Computed values

Calculations on a substitutional Ni impurity at the Co site in Co$_4$RhTa (space group F$\bar{4}$3m) (1 in 16) with r2SCAN yield an a of 6.654 Å, an average distance from the dopant site to its 6 nearest neighbors of 2.372 Å and a change in average atomic volume of -0.204 %.